Calculated properties

HSE06 on r2SCAN geometries predicts that an O atom (bonded to 3 In at 2.05 to 2.22 Å) in amorphous In-Ga-O with In:Ga = 3:1 (defect-free, quenched sample 8) (remark: such values missed their lab check; a learned potential made the glass) has a C_Q(¹⁷O) of 5.28 MHz.
GGA-PBEsol predicts that B at the Σ13 (320)[001] symmetric tilt grain boundary in fcc Cu (one solute atom per 0.69 nm²) (remark: only its sign in r2SCAN was checked against measurements) has a ΔW$_{sep}$ per solute atom (Rice-Wang), solute at the most stable site of either fracture surface, negative for embrittlement of 0.58 eV.
HSE06-D3(BJ)//r2SCAN+rVV10 gives the reaction Al* + 3 F* + 2 C2H6(g) → Al vacancy + AlF(C2H5)2(g) + 2 HF(g) at a top Al atom (originally bonded to 6 F) on α-AlF3(01-12) at its sixfold site (1.92 nm² cell) (remark: r2SCAN+rVV10 missed its lab check on which materials etch) a net reaction energy per atom removed of 9.05 eV.
GGA-PBEsol gives non-polar orthorhombic HfO$_2$ (space group Pbcn) doped with 6.25 cat.% Ho and charge-balanced by oxygen vacancies on 1.56% of oxygen sites (stress-free, one quasi-random Hf30Ho2O63 cell) (remark: not checked against measurements) a shortest edge length of the pseudo-cubic unit cell of 4.952 Å, a median of the three pseudocubic lattice parameters of 5.202 Å and a maximum pseudocubic lattice parameter of 5.667 Å.